Simulation summary

## freestanding (100)-oriented cubic fluorite CeO₂ (Fm-3m) film 6 cation layers thick, 29 Å² surface cell, 3 HF added to each of the top and bottom faces
LDA on r2SCAN+rVV10 geometries results
remark: not checked against measurements
surface energy (mean of both faces, relative to the crystal and free HF at 0 K): -1.35 J m⁻²
film energy relative to the bulk cubic (fluorite, Fm-3m) phase and free HF molecules at 0 K: -414.9 meV per cation
adsorption energy per HF relative to the bare film (negative if favorable): -2.002 eV

## freestanding (010)-oriented ZrO₂ thin film 2 cation layers thick, cut from the ferroelectric orthorhombic Pca2_1 phase, c as the polar axis, uptake of 2 H₂O per surface in a 27 Å² cell
r2SCAN+rVV10 results
remark: this method missed its lab check
surface energy (mean of both faces, relative to the crystal and free H2O at 0 K): -0.12 J m⁻²

## a free-standing (010) film of 5 cation layers cut from antipolar orthorhombic (Pbca) Hf0.5Zr0.5O2, indexed on a 10.0 × 5.2 × 5.1 Å cell, Hf and Zr in alternate planes, bare
r2SCAN on r2SCAN+rVV10 geometries results
remark: not checked against measurements; it may have no barrier to the lower form; only metastable
surface energy (mean of both faces): 1.82 J m⁻²
relative energy with the bulk monoclinic (P21/c) phase set to zero: 617.4 meV per cation
unsigned vacuum potential jump ΔV_vac between opposite faces: 0.88 eV

## a free-standing (010) film of 6 cation layers cut from polar orthorhombic (Pca21) HfO2, polar axis c, at -1.5% biaxial strain, bare
r2SCAN+rVV10 results
remark: not checked against measurements; it may have no barrier to the lower form; only metastable
surface energy (mean of both faces, relative to the equally strained crystal): 2.44 J m⁻²
energy with respect to strain-free monoclinic bulk (P21/c): 713.4 meV per cation
E − E_min (E_min: lowest energy found for this film): 153 meV per cation
unsigned vacuum potential jump ΔV_vac between opposite faces: 0.00 eV